Formula  Symmetry  System  Theory  Remark  Result  observed
perovskite (BaTiO3)_8 containing 2 substitutional Zr at Ti positions  -  SG Cm, 1 SQS, stress = 0, pseudocubic a ≤ b ≤ c  PBEsol on r²SCAN+rVV10 geometries  not checked against measurements  a-axis Born effective charge averaged over the Ti atoms 6.04 e; ⟨Z*_bb⟩ of Ti 6.04 e; average Born effective charge of Ti along the c axis 5.27 e; a-axis Born effective charge averaged over the O atoms -2.99 e; ⟨Z*_bb⟩ of O -2.99 e; average Born effective charge of O along the c axis -2.78 e  -
adsorbed CH3CHCHC(CH3)O on Al/Sc-terminated Al3Sc(111)  -  -  rev-vdW-DF2  -  ΔE_ZPE upon adsorption 0.01 eV; adsorbate net charge from Bader charge analysis -1.59 e; work function shift on adsorption at 1 adsorbate per 1.16 nm² -0.68 eV; top harmonic vibrational frequency of the adsorbed species 3056 cm-1  -
zinc-blende GeSi  F-43m  S substituting for Ge, ordered approximant, q = +1 defect with 1 unpaired e⁻  DFT-r2SCAN  rough, as its electronic state depends on the k-points; its structure depends on the supercell's size  on-site IFC of S (softest axis) 3.1 eV/Å²; on-site force constant of S along the intermediate principal axis 7.8 eV/Å²; on-site spring constant k_max of sulfur in the direction of greatest stiffness 7.9 eV/Å²  -
alpha-phase Al2O3 with a clean exposed (0001) plane  -  ordered monolayer of the thiol C6HF5S (R-SH → RS* + H*, R = pentafluorophenyl, H* on a surface anion)  optB88-vdW on rev-vdW-DF2 geometries  not checked against measurements; a small difference, which magnifies errors; at one density or more, a surface atom has sunk, which raises the work function, and another form may be as low  reaction energy per additional molecule as coverage goes from 2.04 to 2.56 nm⁻² (negative if favourable) -1.8 eV  -
the gas-phase reaction SiH2I2 → SiHI2 + H  -  -  CCSD(T)//PBE0-D3(BJ)  not checked against measurements  ΔH_r(T = 298 K) 364.1 kJ mol⁻¹  -
gaseous FeF(CO)3  -  name: tricarbonylfluoroiron  ωB97X-D3(BJ)  a ground state's spin is unsure  zero-point energy 0.658 eV; smallest harmonic wavenumber 55 cm-1; largest harmonic wavenumber 2236 cm-1  -
first transition state in the aqueous cleavage of the Si-O bond of Si(OH)-O at a corner of the cube Si8O12, whose other corners bear H (a cluster model of SiO2) by HF2⁻  -  3 further explicit waters, etchant at 1 mol/L, associative path; at this point: Si-F forms  B3LYP-D4/C-PCM  -  interatomic distance r(Si-O) for the bond to the departing group 1.642 angstrom; imaginary-mode frequency ν_i (magnitude) 128 cm-1; forming Si–F bond distance 2.162 angstrom; angle between the incoming and leaving groups at the reaction center 81 deg  -
adsorbed CH3CH2NHCH3 on Ni/Si-terminated NiSi(111)  -  -  detailed balance with unit sticking on rev-vdW-DF2  this method missed its lab check on binding energies  base-10 logarithm of the desorption rate constant in s⁻¹ at 200 °C 1.6; base-10 logarithm of the desorption rate constant in s⁻¹ at 300 °C 4.2; base-10 logarithm of the desorption rate constant in s⁻¹ at 400 °C 6.1  -
gas-phase reaction BMe2(NEt2) → BMe2(NHEt) + C2H4  -  -  ωB97M-V//PBE0-D3(BJ)  not checked against measurements  298 K reaction enthalpy 73.2 kJ mol⁻¹; Gibbs free energy change of the reaction at 298 K and 1 bar 22 kJ mol⁻¹; Gibbs free energy change of the reaction at 500 K and 1 bar -14 kJ mol⁻¹; Gibbs free energy change of the reaction at 700 K and 1 bar -49 kJ mol⁻¹  -
clean Si(111)-2×2 with adatoms  -  band of the Si-H stretch of SiH bonded to four Si (one mode per cell) at the reacting site after the step SiH3CH3(g) → SiH2CH3* + H* (at an adatom and the nearest rest atom (bare Si and bare Si)), cell area 1.5 nm²  DFT-PBEsol  the product may have lower forms  average length of the bonds undergoing the stretching vibration 1.515 angstrom  -
a-InGaZnO4 (cooling rate 270 K/ps)  -  O atom (bonded to 2 In and 1 Ga at 1.84 to 2.29 Å), quenched, defect-free, sample ID 6  r²SCAN with semicore states  such values missed their lab check; a learned potential made the glass  electric quadrupole coupling constant C_Q of the O-17 nucleus 5.92 MHz  -
InN  P6_3mc  B solute atom at an In lattice site near the I2 SF on (0001), in the q = 0 charge state  DFT-r2SCAN  -  QTAIM charge of B in the site adjacent to the fault plane 2.15 e; nearest-neighbour distance of B at the site closest to the fault plane 1.673 angstrom; boron Bader net charge away from the fault (bulk-like site) 2.22 e; d_NN(B) far from the fault 1.546 angstrom; relaxation volume far from the fault -18.7 Å³  -
TaSi2(10-11)  P6_422  outer planes as cut: TaSi/Si/Si/Si at depths of 0.0/0.5/1.1/1.2 Å  optB88-vdW//rev-vdW-DF2  not checked against measurements  work function Φ 4.31 eV  TaSi2 (P6222): work function 4.71 eV (298 K)
unsupported 6-cation-layer Hf0.5Zr0.5O2 (110) slab cleaved from the tetragonal P42/nmc phase  -  indexing cell: 3.6 × 3.6 × 5.2 Å, cation order: alternating Hf/Zr planes, biaxial strain: -3%, adsorbates: none  HSE06 on r²SCAN+rVV10 geometries  not checked against measurements; it may have no barrier to the lower form; only metastable  specific surface energy (mean of both faces, relative to the equally strained crystal) 1.58 J/m²; energy relative to the unstrained bulk monoclinic (P21/c) phase 620.0 meV per cation; vacuum-level difference ΔE_vac between the two sides (absolute value) 0.01 eV  -
aqueous conversion of [MoOCl(OH)3(H2O)]⁻ (distorted octahedral, doublet) to [MoOCl(OH)3]⁻ (trigonal bipyramidal, doublet)  -  mass-balanced with liquid-phase water  ωB97M-V/SMD//B3LYP-D4 with no outer waters  not checked against measurements  standard free energy change ΔG° at 25 °C -11.7 kJ mol⁻¹  -
bare Mo(110) surface  -  reaction MoO2Cl2 → MoO2Cl* + Cl* at a full inhibitor layer of hexanethiol (bound by HexSH → C6H13* + S* + ½ H2; 2.6 per nm²), less one molecule per cell,, 1.54 nm² supercell  r²SCAN+rVV10  not checked against measurements  energy of the adsorbed products relative to the separated reactants -4.78 eV  -
wurtzite AlN with In on 4.17% of the cation sites and Gd on 4.17% of the cation sites  -  stress-free, one quasi-random Al44In2Gd2N48 cell, single domain  DFT-r2SCAN  the same calculation in r2SCAN+rVV10 missed its lab check  33 component of the piezoelectric strain tensor d 5.6 pm/V; 31 component of the piezoelectric strain tensor d -2.4 pm/V; 15 component of the piezoelectric strain tensor d -3.0 pm/V; d33,f with in-plane substrate clamping, along c 4.17 pm/V  -
elementary step MoONCl2* → MoONCl* + Cl* on β-Mo2N(001) (Mo/N termination)  -  -  optB88-vdW//rev-vdW-DF2  this method puts whole depositions too far uphill  energy change of the surface reaction, each species adsorbed on its own -0.02 eV  -
adsorbed CH3 on Si–Ti-terminated C54-TiSi2(131) (lattice constants ordered a < b < c)  -  -  optB88-vdW//rev-vdW-DF2  the same calculation in rev-vdW-DF2 missed its lab check  adsorption energy E_ads (negative = bound) -2.30 eV; E_f (vs. CH4(g), H2(g)) 0.11 eV  -
HfCp(NMe2)3 adsorbed on bare AlN(10-10)  -  molecularly adsorbed at 0.59 per nm²  HSE06-D3//r²SCAN+rVV10  not checked against measurements; partly dissociated, with a bond stretched by over 18%; at best metastable, as a reacted form is lower in r2SCAN+rVV10  adsorption energy (negative if bound) -4.82 eV  -
dissociation of gaseous AlF(OH)2⁻ into AlF(OH)⁻ and OH  -  -  ωB97M-V//ωB97X-D3(BJ)  not checked against measurements  dissociation energy D_0 3.96 eV  -
gaseous MoO(NMe2)⁻  -  triplet, anion of: (dimethylamido)oxomolybdenum  ωB97X-D3(BJ)  -  Hirshfeld charge on Mo -0.10 e; Hirshfeld charge on O -0.51 e; partial charge of the N(CH₃)₂ ligand by Hirshfeld partitioning -0.39 e; unpaired spin population on molybdenum from Hirshfeld analysis 1.98; unpaired spin population on oxygen from Hirshfeld analysis -0.01; NMe2 Hirshfeld spin population 0.03  -
clean Si-Co-Si trilayer-terminated CoSi2(111)  -  N atom (bonded to 3 H, and to Si of the surface) of intact adsorbed NH3, at a coverage of 0.91/nm²  r²SCAN ΔSCF on r²SCAN+rVV10 geometries  its lab check passed, but had no case like this  binding energy of the N 1s photoemission line (zero at the Fermi level, calibrated using one measured line) 401.28 eV  -
gas-phase dissociation MoMeF2⁻ → MoMeF⁻ + F  -  -  ωB97M-V//ωB97X-D3(BJ)  not checked against measurements; a ground state's spin is unsure  dissociation energy D_0 5.56 eV  -
amorphous Al2SiO5 network  -  one N2 molecule, at the minimum-energy site of one simulation cell, centre 2.39 Å from the closest atom of the guest-free glass, closest contact N···Al = 2.24 Å  r²SCAN+rVV10  not checked against measurements; a learned potential made the glass; bonds of the glass change  E_sol (vs. free gas, < 0 if bound) 0.10 eV; zero-point energy (ZPE) contribution to the energy of solution 0.06 eV  -
single Br_Si defect 4.6 Å beneath the Si-terminated NiSi2(111) surface  -  -  BEEF-vdW on rescaled rev-vdW-DF2 geometries  the same calculation in rev-vdW-DF2 missed its lab check on pure metals  substitution energy ΔE_sub (Br source: HBr gas minus 0.5 H2, Si sink: solid Si) 3.41 eV  -
amorphous Si3N4 with 4.3 NH2 and 4.3 NH per nm²  -  H2O adsorbed on a full inhibitor layer of trichloro(propyl)silane (bound by Si(nPr)Cl3 + H* → SiC3H7Cl2* + HCl; 2.6 per nm²), 1.16 nm² cell  ωB97M-V//r²SCAN+rVV10  r2SCAN+rVV10 missed its lab check on layers' densities and losses; one patch of a glass that a learned potential made; the slab has a lower form  molecular adsorption energy (negative if bound) -0.36 eV  -
surface reaction RuCl4* + AlH3* ⟶ AlH3Cl* + RuCl3* on the Al-terminated RuAl(100) slab  -  -  harmonic transition-state theory on r²SCAN+rVV10//rev-vdW-DF2  the same calculation in rev-vdW-DF2 missed its lab check on barriers  200 °C forward rate constant per site at unit coverages, log10(k/s⁻¹) 5.8; 300 °C forward rate constant per site at unit coverages, log10(k/s⁻¹) 7.0; 400 °C forward rate constant per site at unit coverages, log10(k/s⁻¹) 7.9  -
pristine Ir(111)  -  surface Ir atom (bonded to 9 Ir, and to In of the adsorbate; level with the adsorbate-free surface's top heavy atom; one of 3 alike) beside reacted InCl3 (split into Cl2In (on Ir) and Cl (on Ir)), at a coverage of 0.98/nm²  r²SCAN on r²SCAN+rVV10 geometries  other products may be lower  ground-state Bader charge of Ir -0.21 e; final-state Bader charge of Ir, including the core-hole charge -0.36 e; difference between the highest and lowest initial-state Ir 4f7/2 shifts of like atoms 0.12 eV  -
dried a-SiO2 slab with a free OH coverage of 1.4 nm⁻² and strained Si exposed at the surface  -  Cl atom (bonded to Si of the surface) of reacted Si2Cl6 (split into Cl5Si2 (on O) and Cl (on Si)), at a coverage of 0.69/nm²  r²SCAN+rVV10  one small patch, and a learned potential made the glass; the surface is metastable, as it has a lower form; other products may be lower  bond length between adsorbate Cl and surface Si 2.03 angstrom; height z (z = 0 at the top heavy atom of the adsorbate-free surface) 0.3 angstrom  -
gaseous Ir(hfac)(C2H4)⁺  -  cation of: (ethylene)(hexafluoroacetylacetonato)iridium  ωB97M-V//ωB97X-D3(BJ)  -  spin degeneracy of the electronic ground state 2  -
the gas-phase ion-pair formation e⁻ + MgCl(NMe2) → Mg(NMe2)⁺ + Cl⁻ + e⁻  -  -  CCSD(T)//ωB97X-D3(BJ)  not checked against measurements; a ground state's spin is unsure  thermochemical threshold at 0 K 8.30 eV  -